{"formula": "Ag6BiPSe8", "sg": "F-43m", "xc": "N12", "formation energy from the elements [eV per atom]": 0.01}
{"formula": "Cs2Na3Br5", "sg": "C2/m", "xc": "PBEsol", "formation energy from the elements [eV per atom]": -1.75}
{"formula": "Ni5Cu", "sg": "P-6m2", "xc": "GAM", "remark": "doubtful: it includes the strain energy of another functional's geometry", "formation energy from the elements [eV per atom]": 0.06}
{"formula": "Ba2Ag3In6", "sg": "P-62m", "xc": "PET-OMAD-S (machine-learned potential)", "formation energy from the elements [eV per atom]": -0.30}
{"formula": "Ge5SiC", "sg": "Imm2", "xc": "LDA", "remark": "doubtful: it includes the strain energy of another functional's geometry", "formation energy from the elements [eV per atom]": 0.33}
{"formula": "La5RuTe4", "sg": "I4/m", "xc": "r²SCAN", "formation energy from the elements [eV per atom]": -1.54}
{"formula": "Ti2MoWCo6Pt6", "sg": "I-42m", "xc": "PBEsol", "formation energy from the elements [eV per atom]": -0.31}
{"formula": "Cu2GeSeTe2", "sg": "Imm2", "xc": "HSE06", "remark": "doubtful: it includes the strain energy of another functional's geometry", "formation energy from the elements [eV per atom]": -0.22}
{"formula": "Ti6Al2C", "sg": "Fm-3m", "xc": "SevenNet-0 (machine-learned potential)", "formation energy from the elements [eV per atom]": -0.53}
{"formula": "Nb2MoAl12", "sg": "Cm", "xc": "PBEsol", "formation energy from the elements [eV per atom]": -0.20}
{"formula": "strontium orthosilicate", "sg": "Fddd", "xc": "PBEsol", "formation energy from the elements [eV per atom]": -3.09, "experiment": "Sr2SiO4 (phase not stated): formation enthalpy = -3.3617 eV/atom (298 K)"}
{"formula": "Zr6Ru5Pd", "sg": "Immm", "xc": "WC", "remark": "doubtful: it includes the strain energy of another functional's geometry", "formation energy from the elements [eV per atom]": -0.64}
{"formula": "Ti2Mo3Si4", "sg": "P21/c", "xc": "r²SCAN", "formation energy from the elements [eV per atom]": -0.58}
{"formula": "V2FeGa", "sg": "Ama2", "xc": "BEEF-vdW", "remark": "doubtful: it includes the strain energy of another functional's geometry", "formation energy from the elements [eV per atom]": -0.19}
{"formula": "YNbN2O", "sg": "Pmc21", "xc": "HSE06", "formation energy from the elements [eV per atom]": -1.96}
{"formula": "BaSr2Bi2", "sg": "P-3m1", "xc": "LDA", "formation energy from the elements [eV per atom]": -0.97}